Compound & Space group & Case & Functional & Work function Φ [eV] \\
\hline
Ni$_3$Pt$_4$Ta$_2$ & C2/m & (001) surface plane, 7.5 Å film & HSE & 4.80 \\